DFT results

Q: What does r2SCAN+SOC give for a (100) slab of TiIrAl2 (I-4m2, tetragonal) (7.8 Å thin film)?
A: The density of states within about 0.2 eV of the Fermi energy is 0.465 states/eV per atom.

Q: What does HISS give for a (10-11) slab of Ni4Zn (R-3m, rhombohedral) (4.3 Å thin film) (remark: doubtful: the cells may be in different spin or electronic states, so their differences needn't come from the stated change)?
A: The density of states within about 0.2 eV of the Fermi energy is 0.253 states/eV per atom, the spin polarization near the Fermi level is -6.65 % and the maximum spin magnetic moment on a single atom is 0.988 Bohr magnetons.

Task: estimate the r2SCAN result for a (001) film of Rb (about 11 Å thick) (remark: doubtful).
Answer: density of states within about 0.2 eV of the Fermi energy 1.110 states/eV per atom

Task: estimate the HSE06 result for a slab cut parallel to the (110) plane of WIr2Al (thickness ≈ 10 Å).
Answer: density of states within about 0.2 eV of the Fermi energy 0.476 states/eV per atom

Task: estimate the r2SCAN+rVV10 result for the (110) surface of Ca3CuN2O (P4/mmm) (7.4 Å film).
Answer: density of states within about 0.2 eV of the Fermi energy 0.603 states/eV per atom

Task: estimate the LDA result for a (110) slab of ScTiPd2 (P4/mmm, tetragonal) (8.9 Å thin film).
Answer: density of states within about 0.2 eV of the Fermi energy 1.137 states/eV per atom

Q: What does TASK give for CrPd2Au6 (C2/m, monoclinic) (remark: not the ground state)?
A: The density of states within about 0.2 eV of the Fermi energy is 0.320 states/eV per atom, the spin polarization near the Fermi level is 18.28 % and the maximum spin magnetic moment on a single atom is 4.024 Bohr magnetons.

Task: estimate the MS-B86bl result for a (0001) film of Ru4Co (about 11 Å thick ({111} on the underlying cubic axes), with Cu for the outermost Ru).
Answer: density of states within about 0.2 eV of the Fermi energy 1.070 states/eV per atom, spin polarization near the Fermi level 3.80 % and maximum spin magnetic moment on a single atom 1.682 Bohr magnetons

Q: What does HSE12s give for a (100) slab of Nb3Rh7 (C2/m, monoclinic) (20.6 Å thin film)?
A: The density of states within about 0.2 eV of the Fermi energy is 0.518 states/eV per atom.

Q: What does r2SCAN give for the (100) surface of HfPt8 (I4/mmm) (8.4 Å film) (remark: doubtful)?
A: The density of states within about 0.2 eV of the Fermi energy is 1.099 states/eV per atom.

Task: estimate the r2SCAN result for a slab cut parallel to the (100) plane of Sc4SiPS2 (thickness ≈ 10 Å) (remark: doubtful).
Answer: density of states within about 0.2 eV of the Fermi energy 0.257 states/eV per atom

Task: estimate the v2-sregTM result for Ba2MgSn6 (P-3m1, trigonal) (remark: doubtful).
Answer: density of states within about 0.2 eV of the Fermi energy 0.447 states/eV per atom

Q: What does LDA give for a slab cut parallel to the (001) plane of Y2CoAl4Ge2 (approximately 10 Å thick, indexed in the unit cell of the ordered structure) (remark: doubtful)?
A: The density of states within about 0.2 eV of the Fermi energy is 0.625 states/eV per atom.

Q: What does WC give for a (100) slab of BaMnRuP2 (I-4m2, tetragonal) (7.8 Å thin film)?
A: The density of states within about 0.2 eV of the Fermi energy is 0.647 states/eV per atom, the spin polarization near the Fermi level is -22.17 % and the maximum spin magnetic moment on a single atom is 3.129 Bohr magnetons.

Q: What does r2SCAN give for a (010) slab of Sc6IrCo5 (Cmmm, orthorhombic) (19.7 Å thin film)?
A: The density of states within about 0.2 eV of the Fermi energy is 0.474 states/eV per atom and the maximum spin magnetic moment on a single atom is 1.478 Bohr magnetons.

Task: estimate the r2SCAN result for the (0001) surface of Ga3Bi (P63/mmc) (4.6 Å film) (remark: doubtful).
Answer: density of states within about 0.2 eV of the Fermi energy 0.546 states/eV per atom

Task: estimate the PBEsol result for the (100) surface of Ni2AuZn (Pmmn) (4.2 Å film).
Answer: density of states within about 0.2 eV of the Fermi energy 1.460 states/eV per atom

Task: estimate the r2SCAN+SOC result for a (110) slab of Ti4CuGa5 (P4/m, tetragonal) (4.4 Å thin film).
Answer: density of states within about 0.2 eV of the Fermi energy 1.097 states/eV per atom

Task: estimate the PBEsol result for a (10-10) slab of ZrIrP (P-62m, hexagonal) (16.6 Å thin film) (remark: doubtful: the cell's symmetry or starting geometry may have kept it from a lower structure).
Answer: density of states within about 0.2 eV of the Fermi energy 0.657 states/eV per atom

Q: What does r2SCAN+SOC give for a (001) slab of Zr2Nb (P4/nmm, tetragonal) (11.3 Å thin film)?
A: The density of states within about 0.2 eV of the Fermi energy is 1.428 states/eV per atom.

Task: estimate the optB88-vdW result for a (100) slab of Y3Cu2 (Cmmm, orthorhombic) (4.4 Å thin film).
Answer: density of states within about 0.2 eV of the Fermi energy 1.417 states/eV per atom

Q: What does MS1 give for a (001) slab of TiAl12 (Im-3, cubic) (3.8 Å thin film)?
A: The density of states within about 0.2 eV of the Fermi energy is 0.584 states/eV per atom.

Q: What does WC give for the (001) surface of FeB (Pnma) (4.0 Å film)?
A: The density of states within about 0.2 eV of the Fermi energy is 0.412 states/eV per atom, the spin polarization near the Fermi level is -28.43 % and the maximum spin magnetic moment on a single atom is 2.248 Bohr magnetons.

Q: What does rev-vdW-DF2 give for a slab cut parallel to the (100) plane of V4Rh5 (parent-cubic {110} orientation, thickness of about 8 Å, with replacement of the outermost rhodium by iridium)?
A: The density of states within about 0.2 eV of the Fermi energy is 1.085 states/eV per atom.

Task: estimate the HSE06 result for a (100) slab of Pd6CuAl2 (Fmmm, orthorhombic) (6.0 Å thin film) (remark: doubtful).
Answer: density of states within about 0.2 eV of the Fermi energy 0.274 states/eV per atom

Task: estimate the HSE06 result for a (100) slab of Ru3Co3Ni2Al4 (P2/m, monoclinic) (6.1 Å thin film).
Answer: density of states within about 0.2 eV of the Fermi energy 0.290 states/eV per atom, spin polarization near the Fermi level 8.52 % and maximum spin magnetic moment on a single atom 1.806 Bohr magnetons

Task: estimate the HSE06 result for a (110) slab of V5Al4 (I4/mmm, tetragonal) (12.2 Å thin film).
Answer: density of states within about 0.2 eV of the Fermi energy 0.455 states/eV per atom

Q: What does PBEsol give for a (100) slab of TaAlB (Cmcm, orthorhombic) (8.2 Å thin film)?
A: The density of states within about 0.2 eV of the Fermi energy is 0.669 states/eV per atom.

Task: estimate the HSE06 result for the (110) surface of Zr4AuIn3 (P4/mmm) (6.6 Å film) (remark: doubtful).
Answer: density of states within about 0.2 eV of the Fermi energy 0.695 states/eV per atom

Task: estimate the r2SCAN result for a (110) slab of CrTaC2 (P4/mmm, tetragonal) (10.8 Å thin film).
Answer: density of states within about 0.2 eV of the Fermi energy 0.374 states/eV per atom, spin polarization near the Fermi level 58.74 % and maximum spin magnetic moment on a single atom 2.481 Bohr magnetons

Task: estimate the vdW-DF3-opt1 result for a (001) slab of W2Mo5 (I4/mmm, tetragonal) (11.0 Å thin film) (remark: doubtful).
Answer: density of states within about 0.2 eV of the Fermi energy 0.863 states/eV per atom

Q: What does r2SCAN give for Zr3TiN4 (I4/mmm, tetragonal)?
A: The density of states within about 0.2 eV of the Fermi energy is 0.372 states/eV per atom.